1. bare TiN(100) slab, RuO4 adsorbed on a full inhibitor layer of butyltrihydroxysilane (bound by Si(nBu)(OH)3 → SiC4H11O3* + ½ H2; 5.6 per nm²), 1.78 nm² surface unit cell: transition-state theory on r²SCAN+rVV10 (remark: not checked against measurements; with estimated vibrations) Arrhenius activation energy of molecular desorption at 250 °C 0.52 eV, log10 A (s⁻¹), molecular desorption, 250 °C 15.4, log10(k_des/s⁻¹) for molecular desorption at 150 °C 9.2, log10(k_des/s⁻¹) for molecular desorption at 250 °C 10.4, log10(k_des/s⁻¹) for molecular desorption at 350 °C 11.2
2. amorphous SiO2 with 4.1 OH per nm², reaction O-H* + Mn(iPr-amd)2 → O-Mn(iPr-amd)* + HiPr-amd (Mn(iPr-amd)2 = bis(N,N'-diisopropylacetamidinato)manganese) at a full inhibitor layer of (dimethylamino)trimethylsilane (bound by SiMe3(NMe2) + H* → SiC3H9* + C2H7N; 2.8 per nm²), 1.45 nm² cell, gas at 10 Pa: transition-state theory on HSE06-D3(BJ)//r²SCAN+rVV10 (remark: not checked against measurements; a higher saddle may lie on the way; one patch of a glass that a learned potential made; the slab has a lower form; with estimated vibrations) log₁₀ of the net reaction rate per surface site (s⁻¹) at 150 °C, side reactions ignored -34.9, log₁₀ of the net reaction rate per surface site (s⁻¹) at 250 °C, side reactions ignored -29.6, log₁₀ of the net reaction rate per surface site (s⁻¹) at 350 °C, side reactions ignored -25.9
3. OH-terminated amorphous HfO2 (6.7 OH nm⁻²), reaction O-H* + GaMe3 → O-GaMe2* + CH4 (GaMe3 = trimethylgallium) at a full inhibitor layer of (dimethylamino)trimethylsilane (bound by SiMe3(NMe2) + H* → SiC3H9* + C2H7N; 2.5 per nm²), 1.19 nm² surface unit cell, gas-phase pressure of 10 Pa: transition-state theory on ωB97M-V//r²SCAN+rVV10 (remark: not checked against measurements; one patch of a glass that a learned potential made; with estimated vibrations) E_a(from adsorbed state, 250 °C) in the Arrhenius rate law 0.78 eV, log10 of the first-order rate constant for reaction of the adsorbed species, in s⁻¹, at 250 °C 5.6, log10 of the reverse rate constant in s⁻¹ at 250 °C -5.3, base-10 logarithm of the product desorption rate constant in s⁻¹ at 250 °C 12.8, log10 of the reactive sticking coefficient at 250 °C -6.5
4. bare Cu(111), reaction C4H9S* + H2 → Et2S + H* at a full inhibitor layer of diethyl sulfide (bound by Et2S → C4H9S* + ½ H2; 2.7 per nm²), 1.48 nm² cell, gas at 10 Pa: transition-state theory on optB88-vdW//r²SCAN+rVV10 (remark: r2SCAN+rVV10 missed its lab check on layers' densities and losses) log10 of the reverse rate constant in s⁻¹ at 250 °C -0.5, log10 of the reactive sticking coefficient at 250 °C -8.8
5. pristine Ru(0001), reaction HfCp(NMe2)3 → C11H22HfN3* + H* (by C-H scission; HfCp(NMe2)3 = (cyclopentadienyl)tris(dimethylamido)hafnium) at a full inhibitor layer of (dimethylamino)dimethyl(octyl)silane (bound by SiMe2(nOct)(NMe2) → SiC12H28N* + ½ H2; 1.9 per nm²), less one molecule per cell,, 1.57 nm² surface unit cell, gas-phase pressure of 10 Pa: transition-state theory on optB88-vdW//r²SCAN+rVV10 (remark: not checked against measurements; assumes that the H is carried off; the reference layer relaxed to a lower form; with estimated vibrations) log₁₀ of the net reaction rate per surface site (s⁻¹) at 150 °C, side reactions ignored -3.2, log₁₀ of the net reaction rate per surface site (s⁻¹) at 250 °C, side reactions ignored -2.9, log₁₀ of the net reaction rate per surface site (s⁻¹) at 350 °C, side reactions ignored -3.5
6. pristine W(110), reaction Mo(CO)6 → Mo(CO)5* + CO* at a full inhibitor layer of (dimethylamino)dimethyl(octyl)silane (bound by SiMe2(nOct)(NMe2) → SiC11H26N* + CH3*; 1.3 per nm²), less one molecule per cell,, 1.48 nm² surface unit cell: r²SCAN+rVV10 (remark: not checked against measurements) final-state energy with products adsorbed, relative to reactants at infinite separation -5.59 eV